harmonic transition-state theory on r2SCAN+rVV10//rev-vdW-DF2 gives the reaction Al(EtCp)Cl* → Al(EtCp)* + Cl* on Al-terminated NiAl(100) (remark: the same calculation in rev-vdW-DF2 missed its lab check on barriers; an adsorbate's ring lies on the surface, and has nearly left its metal) a log10 of the forward rate constant in s⁻¹ at 200 °C of 8.6, a log10 of the forward rate constant in s⁻¹ at 300 °C of 9.4, a log10 of the forward rate constant in s⁻¹ at 400 °C of 9.9 and a log10 of the reverse rate coefficient in s⁻¹ per surface site at 300 °C, for unit coverages of the reacting species of 8.3.
r2SCAN+rVV10 predicts that one Cl atom on free-standing monolayer h-BN with a four-atom hole (one N and its three neighbours) whose 6 rim atoms are replaced by O (at the point of landing) (remark: within the noise) has a 2nd largest harmonic wavenumber from the guest-only partial Hessian (sheet frozen) of 48 1/cm and a ν̃ of the 3rd highest guest mode (rigid sheet, harmonic, imaginary as negative) of -53 1/cm.